H in an interfacial interstitial site of the Si₀.₅Ge₀.₅/Si(110) heterostructure, 1.19×10¹⁴ per cm² by r2SCAN meta-GGA (remark: the alloy is an ordered stand-in) => ΔE (main interface site → interstitial site in Si interior) -0.01 eV, ΔE (main interface site → interfacial interstitial site) 0.00 eV, energy of an interstitial in bulk Si₀.₅Ge₀.₅ relative to the main interface site 0.03 eV
monoclinic Nb₂Se (100)/trigonal Se (101̄0) interface by r²SCAN+rVV10 with HSE06 band edges (remark: this method failed a lab check: a barrier's change between two metals on one substrate) => n-type SBH 1.11 eV, p-type SBH 0.47 eV
β-(AlₓGa₁₋ₓ)₂O₃ (x = 0.625)–β-Al₁.₂₅In₀.₂₅Ga₀.₅O₃ heterointerface (substrate: β-Al₁.₂₅Ga₀.₇₅O₃(001)) by a dielectric-dependent hybrid+SOC (remark: this method failed a lab check: barrier for holes) => VBO (first layer relative to the second layer) -0.055 eV
P42/mnm RuO2(110) on Fm-3m TbTe(100) by r²SCAN+rVV10 => work of separation 3.60 J/m², closest atomic contact across the interface 2.19 Å, junction contact potential 2.18 eV
wurtzite-type BeO (112̄0)–Os (0001) interface by r²SCAN+rVV10 => separation between the metal and substrate slabs 2.21 Å
cubic AlAs (110)/cubic ZnSe (110) heterojunction by r²SCAN+rVV10 with HSE06 band edges (remark: this method missed its lab check) => CBO (film relative to the substrate) 0.20 eV
NaCl-type TmN (100) on a tetragonal SnO₂ (100) substrate by r²SCAN+rVV10 => work of separation 0.96 J/m², closest atomic contact across the interface 2.36 Å, interface dipole (ID) -2.11 eV
bilayer with ZrSSe on top of GaTe by r²SCAN+rVV10 with HSE06 band edges => CBO (top layer relative to the bottom layer) -1.314 eV
tetragonal MgF₂ (100) on a CaF2-type NiSi₂ (110) substrate by r²SCAN+rVV10 (remark: this method missed its lab check) => clamped-ion relative permittivity of the film in the thickness direction 1.96
tetragonal TaRu (111) on a monoclinic ZrO₂ (111) substrate by r²SCAN+rVV10 => closest atomic contact across the interface 1.95 Å, interface dipole (ID) -0.17 eV
crystalline W3Mo on amorphous HfO2 with 7 O/nm² between them by r2SCAN meta-GGA (remark: a learned potential made the glass; this method failed its lab check) => metal gate effective work function 4.078 eV
tetragonal Ta₂Ni (211) on a cubic CdTe (110) substrate by r²SCAN+rVV10 => closest atomic contact across the interface 2.51 Å, interface dipole (ID) 0.19 eV